First-principles data

We ran HSE on Rb6SrBr8 (R-3) and found that its calculated band gap is 5.35 eV.
When PdPt₄Ru (P4/mmm) is calculated with r²SCAN, the DOS(EF) (with SOC) is 1.23 per eV per atom.
When MoPZr (P6̄2m) is calculated with r²SCAN, the Re(ε) at 633 nm is 21 and the imaginary dielectric function ε2(633 nm) is 25.
When Ga₆Sc (P4/nbm) is calculated with r²SCAN, the electric field gradient Vzz at Sc is -1.79 ×10²¹ V/m², the (Vxx − Vyy)/Vzz at the Sc site is 0.00, the magnitude of CQ(Sc) is 9.50 MHz and the max. NQR freq. (Sc) is 2.04 MHz.
We ran HSE on FeIrRh (P3m1) and found that its calculated band gap is 0.00 eV.
We ran r²SCAN on HfPd8Sb2 (Immm) and found that its volume is 16.9 Å³ per atom.
We ran r2SCAN+rVV10 on K₄ScSe₈Tm₃ (R3̄m) and found that its convex hull distance ΔE_hull is 4 meV per atom and its calculated density is 5.12 g cm⁻³.
We ran r²SCAN on BiCa₁₂Pd₆ (Im3̄) and found that its electron population outside the atomic regions per formula unit is 0.65.
When BaC₂Fe₂ (I4/mmm) is calculated with r²SCAN, the ΔHf is 0.08 eV/atom.
When Ag₃O₁₂Ti₄Y (Im3̄) is calculated with r²SCAN, the R at λ = 450 nm is 23 %, the R at λ = 550 nm is 27 %, the R at λ = 633 nm is 29 % and the R at λ = 650 nm is 29 %.
We ran r²SCAN on Ta₅W₄Zn (P4/mmm) and found that its electronic DOS at the Fermi energy is 0.65 per eV per atom.
We ran r²SCAN on CoIr₂W (Cmcm) and found that its NN W–Ir separation is 2.61 Å and its NN Co–Ir separation is 2.63 Å.
We ran r2SCAN+SOC on MnNNi₂Zn (P4/mmm) and found that its magnetocrystalline anisotropy energy per unit volume is -3.25 MJ/m³ and its magnetic anisotropy energy (MAE) is -1.1 meV per magnetic atom.
We ran r²SCAN on FRb (Pm3̄m) and found that its calculated band gap is 7.27 eV. Experiment gives FRb (rock salt, Fm-3m) a band gap of 10.3 eV (mostly low-temperature values).
We ran r2SCAN+U on HgMnO₃ (P1̄) and found that its Bader partial charge averaged over Hg sites is 1.10 e, its Bader partial charge averaged over Mn sites is 2.00 e and its Bader partial charge averaged over O sites is -1.03 e.
When C₃₀H₄₀S₈ (P1̄) is calculated with r2SCAN+rVV10, the volume is 10.0 Å³ per atom.